ZnAl3 in C2/m, (010) surface, 7.0 Å film | DFT (LDA) | work function: 4.13 eV
Mn1 Mo1 Ta2(110) surface in P4/mmm, #123, 11.0 Å thick | rev-vdW-DF2 | work function: 4.78 eV